Calculated properties

Formula; Space group; Functional; Remark; Formation energy [eV per atom]
triclinic ordered SiMo0.5W0.5O5; P-1, No. 2; LDA; doubtful: it includes the strain energy of another functional's geometry; -2.61
trigonal InGa3N3As; P3m1, No. 156; WC; doubtful: it includes the strain energy of another functional's geometry; -0.11
BaPt2P4; Immm; rMS-RPBEl; -; -0.69
tetragonal ZrVSi; P4/nmm, No. 129; MACE-MPA-0 (machine-learned potential); -; -0.75
orthorhombic Mn3Ga2Al; Cmmm, No. 65; LDA; doubtful: it includes the strain energy of another functional's geometry; -0.05
orthorhombic Cu2ZnPbS2Se2; Fmm2, No. 42; PET-OMat-S (machine-learned potential); -; -0.35
cubic ZrGe; Fm-3m, No. 225; HSE06; doubtful: it includes the strain energy of another functional's geometry; -0.85
orthorhombic Au2Ni3AgIn2; C222, No. 21; vdW-DF2; -; 0.07
monoclinic Sc6Sb2PS3; C2/m, No. 12; LDA; -; -1.69
NbRuRhAl; I-4m2; HSE06; -; -0.87
orthorhombic Pb3GeSn2S2Se4; Amm2, No. 38; r2SCAN; -; -0.48
tetragonal Mg3GaN3; P4/mmm, No. 123; SevenNet-0 (machine-learned potential); -; -0.53
SrTaPt; P4/nmm; HSE06; -; -0.45
VMoIrAu; Pmmm; r2SCAN+SOC; -; -0.13
tetragonal CaYSe2; P4/mmm, No. 123; SCAN+rVV10; -; -2.13
Hf2TiNbGe2; P-4m2; PET-OMat-S (machine-learned potential); -; -0.66
In5Al2Sb3As4; R3m; r2SCAN+SOC; doubtful: it includes the strain energy of another functional's geometry; -0.32
cubic Rh3Sn; Pm-3m, No. 221; WC; -; -0.24
hexagonal Zr3Ti3MgSe2; P-62m, No. 189; HSE06; doubtful: it includes the strain energy of another functional's geometry; -0.58
tetragonal RbFeSe2; I-4m2, No. 119; OFR2; "not the ground state; doubtful: it includes the strain energy of another functional's geometry"; -0.54
tetragonal HfRu2Si2; I4/mmm, No. 139; MS0; -; -0.66
Y2InSe; R-3m; HSE06; doubtful: it includes the strain energy of another functional's geometry; -1.28
orthorhombic Sc2HfS4; Cmmm, No. 65; MACE-MPA-0 (machine-learned potential); -; -1.82
BaHfIrAl; F-43m; SCAN; -; 0.04
tetragonal BaSr3Pd; I4mm, No. 107; PBEsol; -; -0.27
tetragonal Ga2GeTe; I-42d, No. 122; LDA; -; -0.18
trigonal Au9InSb2; P-3m1, No. 164; WC; -; 0.03
Y2In2AlN5; R-3m; LDA; doubtful: it includes the strain energy of another functional's geometry; -1.09
orthorhombic ordered YCo2Al0.5Ga1.5; Amm2, No. 38; PBEsol; -; -0.43
trigonal SnB2O3F2; P31m, No. 157; LDA; doubtful: it includes the strain energy of another functional's geometry; -2.66
orthorhombic TaRuAgNi; Pmmm, No. 47; BEEF-vdW; -; 0.01
orthorhombic ScAuO3; Cmmm, No. 65; SCAN+rVV10; -; -2.10